Calculated properties

[LC-ωPBE] Cu2ZnSiSSe3 (Cm): calculated band-gap energy = 6.48 eV
[HSE06+D3(BJ)] C16H20S2 (P-1): calculated band-gap energy = 3.38 eV
[DSH] CH3N3O2Se (P-1): calculated band-gap energy = 7.15 eV
[r2SCAN+D3(BJ)] C7H6N2 (P2_1), at 1 GPa: calculated band-gap energy = 3.40 eV
[HISS+SOC] LaNiAs2 (P4/nmm), +2% biaxial strain in the (001) plane, other dimensions held: calculated band-gap energy = 0.00 eV
[r2SCAN+SOC] Zr3MoC4 (I4/mmm): calculated band-gap energy = 0.00 eV
[PBEsol+DMFT] MgAu2CoC (P4/mmm), on the lattice of MgRh2CoC: calculated band-gap energy = 0.00 eV
[PBEsol+DMFT] CuS2C2O6F6 (P-1): calculated band-gap energy = 4.67 eV
[DFT-PBEsol] MnFe3Co3Pt (Pmm2): calculated band-gap energy = 0.00 eV
[HSE12s] TiTeSe2 (Pm), +3.6% uniaxial strain along [100]: calculated band-gap energy = 0.00 eV
[LDA (VWN)] Co2Al3 (P-3m1), on the lattice of Co2Ga3: calculated band-gap energy = 0.00 eV
[DFT (r2SCAN)] TiV2NiSi2 (R-3m), -1.5% biaxial strain in the (0001) plane: calculated band-gap energy = 0.00 eV